First-principles data

Calculations on In3Ag8(100) (C2/m, #12) (13.5 Å film) with r2SCAN yield a vacuum work function of 4.1 eV.
With rev-vdW-DF2, we obtain for the (010) surface of Bi3SeS3 (P21/m) (5.7 Å film) a vacuum work function of 4.6 eV.
With PBEsol, we obtain for AlZn4Au5(110) (P4/mmm, #123) (8.9 Å film) a vacuum work function of 4.8 eV.
With HSE06, we obtain for a (100) film of Ir3Ni (about 8 Å thick, with Be for the outermost Ir) a vacuum work function of 3.8 eV.
Calculations on the point defect Bi(Te) (next to 2 V and 1 Zr) in a sheet of V2ZrTe6 (1 in 18) with HSE06 (remark: doubtful) yield a vacuum work function of 5.2 eV.
With r2SCAN, we obtain for W2VSi6(110) (I4/mmm, #139) (4.5 Å film) a vacuum work function of 4.3 eV.
Calculations on Sc2As(001) (P4/nmm, #129) (7.4 Å film) with PBEsol yield a vacuum work function of 2.6 eV.
Calculations on the (100) surface of Y2ScGe2 (P4/mbm) (7.3 Å film) with HISS yield a vacuum work function of 3.1 eV.
Calculations on Cu3NiPt2(001) (I41/amd, #141) (22.0 Å film) with HSE06 yield a vacuum work function of 5.3 eV.
With r2SCAN, we obtain for a (110) film of AuCu2Zn (about 9 Å thick ({101} on the underlying tetragonal axes), with Hg for the outermost Au) (remark: doubtful) a vacuum work function of 4.7 eV.
Calculations on L12 Co3V(311) (4.2 Å film) with r2SCAN (remark: doubtful: this method may have relaxed the cell to another structure than the given one) yield a vacuum work function of 4.3 eV.
With BEEF-vdW, we obtain for the (10-10) surface of Au7Cu2 (P-62m) (6.7 Å film) (remark: doubtful) a vacuum work function of 5.3 eV.
Calculations on MoTa5(100) (C2/m, #12) (9.8 Å film) with PBEsol yield a vacuum work function of 3.9 eV.
With vdW-DF-C09, we obtain for IrTaCa(101) (P4/nmm, #129) (11.2 Å film) a vacuum work function of 3.3 eV.
With PBEsol, we obtain for a (100)-oriented film of SnRu2Mg2 (about 10 Å thick (on the ordered crystal's own axes)) a vacuum work function of 3.9 eV.
Calculations on ZnAgTi4(110) (P4/mmm, #123) (8.3 Å film) with BEEF-vdW yield a vacuum work function of 4.2 eV.
Calculations on the point defect Na(Ca) in a sheet of CaS2O6 (1 in 4) with r2SCAN yield a vacuum work function of 8.1 eV.
With vdW-DF-C09, we obtain for a (11-20) film of LiZrSe2 (about 11 Å thick, with S for the outermost Se) a vacuum work function of 3.9 eV.
With PBEsol, we obtain for the (100) surface of Ir2Ni (Immm) (12.1 Å film) a vacuum work function of 5.1 eV.
With PBEsol, we obtain for InTeS2(11-20) (R-3m, #166) (5.7 Å film) a vacuum work function of 4.4 eV.
With HSE06, we obtain for the (100) surface of Ca2Pd2Ga (C2/c) (9.5 Å film) a vacuum work function of 3.1 eV.
Calculations on the (100) surface of NbRuAu (Cmcm) (4.6 Å film) with HSE06 yield a vacuum work function of 4.3 eV.
Calculations on TaLaGe(100) (P4/nmm, #129) (10.1 Å film) with optB88-vdW yield a vacuum work function of 2.9 eV.
Calculations on a (10-10) film of Mg3Sc3Pd2Au (about 12 Å thick (on the ordered crystal's own axes), with In for the outermost Mg) with GAM yield a vacuum work function of 3.6 eV.